{"compound": "Al(iPr-amd)(C2H5)2 adsorbed on Al/Cu-terminated η2-CuAl(001) (axes b < c < a)", "system": "iPr-amd: N,N'-diisopropylacetamidinate", "method": "rev-vdW-DF2", "remark": "some starts fell apart, so it may be short-lived", "change in zero-point energy upon adsorption [eV]": 0.01, "q_ads (Bader) [e]": -1.70, "work function change upon adsorption at one adsorbate per 1.48 nm² [eV]": -0.31, "maximum harmonic vibrational wavenumber of the adsorbate [cm⁻¹]": 3049}
{"compound": "AlH₂F on the Al-terminated (101̄1) surface of Ni₂Al₃", "method": "rev-vdW-DF2", "change in zero-point energy upon adsorption [eV]": 0.04, "q_ads (Bader) [e]": -1.27, "work function change upon adsorption at one adsorbate per 1.21 nm² [eV]": 0.38, "maximum harmonic vibrational wavenumber of the adsorbate [cm⁻¹]": 1854}
{"compound": "atomic F adsorbed on Ir(100)", "method": "rev-vdW-DF2", "change in zero-point energy upon adsorption [eV]": 0.04, "q_ads (Bader) [e]": -0.59, "work function change upon adsorption at one adsorbate per 1.19 nm² [eV]": 0.11, "maximum harmonic vibrational wavenumber of the adsorbate [cm⁻¹]": 366}
{"compound": "adsorbed RuCl₂(CO)₃ on Al/Ru-terminated RuAl(110)", "method": "rev-vdW-DF2", "change in zero-point energy upon adsorption [eV]": -0.06, "q_ads (Bader) [e]": -2.16, "work function change upon adsorption at one adsorbate per 1.01 nm² [eV]": 0.42, "maximum harmonic vibrational wavenumber of the adsorbate [cm⁻¹]": 2014}
{"compound": "Al(iPr-amd)(CH3)2 adsorbed on Co(0001)", "system": "iPr-amd: N,N'-diisopropylacetamidinate", "method": "rev-vdW-DF2", "remark": "some starts fell apart, so it may be short-lived", "change in zero-point energy upon adsorption [eV]": -0.02, "q_ads (Bader) [e]": 0.01, "work function change upon adsorption at one adsorbate per 1.33 nm² [eV]": -0.65, "maximum harmonic vibrational wavenumber of the adsorbate [cm⁻¹]": 3024}
{"compound": "AlH(CH₃)I adsorbed on Al/Cu-terminated θ-CuAl₂(101)", "method": "rev-vdW-DF2", "change in zero-point energy upon adsorption [eV]": 0.03, "q_ads (Bader) [e]": -0.21, "work function change upon adsorption at one adsorbate per 1.41 nm² [eV]": -0.21, "maximum harmonic vibrational wavenumber of the adsorbate [cm⁻¹]": 3025}
{"compound": "AlI₃ adsorbed on the ZrAl₃(110) surface, D0₂₃ structure, Al-terminated", "method": "rev-vdW-DF2", "remark": "some starts fell apart, so it may be short-lived", "change in zero-point energy upon adsorption [eV]": 0, "q_ads (Bader) [e]": -1.17, "work function change upon adsorption at one adsorbate per 1.47 nm² [eV]": 0.32, "maximum harmonic vibrational wavenumber of the adsorbate [cm⁻¹]": 270}
{"compound": "MoBr₄ on the Si-terminated (110) surface of Mo₅Si₃", "method": "rev-vdW-DF2", "remark": "some starts fell apart, so it may be short-lived", "change in zero-point energy upon adsorption [eV]": 0.02, "q_ads (Bader) [e]": -0.89, "work function change upon adsorption at one adsorbate per 1.01 nm² [eV]": 0.51, "maximum harmonic vibrational wavenumber of the adsorbate [cm⁻¹]": 251}
{"compound": "MeC(NMe)NHMe on the Co/Si-terminated CoSi₂(110) surface", "system": "HMe-amd: N,N'-dimethylacetamidine", "method": "rev-vdW-DF2", "change in zero-point energy upon adsorption [eV]": 0.07, "q_ads (Bader) [e]": -1.22, "work function change upon adsorption at one adsorbate per 1.21 nm² [eV]": -0.96, "maximum harmonic vibrational wavenumber of the adsorbate [cm⁻¹]": 3242}